DFT results

compound  symmetry  case  functional  remark  formation energy with Fermi level in mid gap [eV]  most stable charge with Fermi level in mid gap [e]
silicon carbodiimide nitride  Aea2, #41  Pt_i, Δμ_i = 0 for all elements, relative to the elemental phases  rev-vdW-DF2 with HSE06 band edges  a lower state may be missing; not checked against measurements  3.04  0.00